{"compound": "bare Si(100), with buckled dimers (p(2×2))", "system": "gain peak (mostly the wag of CH2 bonded to C and N) in the infrared difference spectrum (after less before, reacting groups only, field normal to the surface, 20 cm-1 line width) of the step Hf(NEtMe)4 → Hf(NEtMe)3* + NEtMe*, 1.2 nm² cell", "method": "r2SCAN+rVV10", "remark": "not checked against measurements; the product may have lower forms", "infrared intensity gained (per cell, as that of one line of the same height) [km/mol]": 15}
{"compound": "Q³ α-cristobalite SiO₂(101) surface (4.9 SiOH nm⁻²)", "system": "gain peak (mostly the O-H stretch of weakly hydrogen-bonded OH bonded to Hf and Si) in the infrared difference spectrum (after less before, reacting groups only, field normal to the surface, 20 cm-1 line width) of the step O-HfBr3* + NH3 → O-HfBr2(NH2)* + HBr (earlier: HfBr4 binds at O-H and loses Br as HBr), slab model with a cell area of 1.6 nm²", "method": "r2SCAN+rVV10", "remark": "not checked against measurements; the product may have lower forms", "infrared intensity gained (per cell, as that of one line of the same height) [km/mol]": 14}